DFT results

At the PBE level, CdMg5Te5Se (P31m) shows a ΔEf of -0.85 eV per atom.
At the LDA level, Cs2SiF6 (Fm-3m) shows a ΔEf of -3.40 eV per atom. Experiment gives Cs2SiF6 (Fm-3m) a formation enthalpy of -2801 kJ/mol (298 K).
At the PBE level, neutral Pb_i in SnPb6Se7 (I4/mmm) (periodic cell with 28 atoms) shows a maximum change in position of a host atom of 0.540 Å.
According to r2SCAN, Si2GeC (Pm) has a density of states within about 0.4 eV of the Fermi energy of 0.064 states/eV per atom.
According to PBEsol, the (100) surface plane of Al2NiNb (I-4m2) (film thickness 3.8 Å) has a work function φ of 3.99 eV.
According to rSCAN, the (001) surface plane of Ge (18.7 Å layer with hydrogen surface passivation) (remark: doubtful: it includes the strain energy of another functional's geometry) has a γ (relative to bulk and molecular H2) of 0.565 J m⁻².
At the GFN1-xTB (tight binding) level, Ga_C (next to 4 C) in SiC (Pmm2) (biaxial ε∥ = +2.4% on (010), doping level 1/16) shows a density of states within about 0.4 eV of the Fermi energy of 0.136 states/eV per atom.
At the revPBE level, Ga_Zn (site 3 of 3) in ordered Mg0.5Zn0.5O (P3m1) (16.7% Ga substitution) (remark: doubtful) shows a cell spin magnetic moment of 0.281 μ_B and a largest single-site spin moment (m_max) of 0.116 μ_B.
According to LDA, the (010) surface plane of Co2Rh (Immm) (film thickness 3.6 Å) has a computed band gap of 0.00 eV.
At the vdW-DF-cx level, ReMoS2Te2 (Cm) shows a density of states within about 0.2 eV of the Fermi energy of 0.409 states/eV per atom.
According to SevenNet-l3i5 (machine-learned potential), neutral V_Se (site 1 of 3) in ordered WS0.5Se1.5 (P3m1) (24-atom supercell, elemental reference states) (remark: doubtful: it includes the strain energy of another functional's geometry) has a formation energy E_f of 2.27 eV.
According to SevenNet-l3i5 (machine-learned potential), the (001) surface plane of NiRuGe2 (P21) (film thickness 9.5 Å) has a surface energy per unit area of 1.47 J m⁻².
According to r2SCAN, the (100) surface of KAg2AsO4 (I-42m) (5.9 Å film) has a computed min. direct gap of 1.326 eV.
According to PBEsol, the (11-20) surface plane of TiS (P-6m2) (film thickness 9.7 Å) has an avg. NN distance rNN of 2.413 Å, a distance between the top and bottom atomic planes of the slab of 8.369 Å and a closest atom–atom distance of 2.381 Å.
At the PET-OMat-S (machine-learned potential) level, the (11-20) surface of InGa2Sb2As (P3m1) (8.6 Å film) shows a surface energy per unit area of 0.34 J m⁻².
At the r²SCAN+D3(BJ) level, Cd4RbAs3 (C2/m) shows a density of states within about 0.4 eV of the Fermi energy of 0.042 states/eV per atom.